First-principles data

ordered Ge<sub>0.5</sub>Sn<sub>0.5</sub>S (Amm2) by r2SCAN+rVV10 → ρ 4.834 g/cm^3, mean NN distance 2.469 Å, lattice parameter a 3.951 Å, lattice constant b 3.967 Å, c lattice constant 11.20 Å, mean bond length between the Ge site and its 5 nearest neighbours 2.710 Å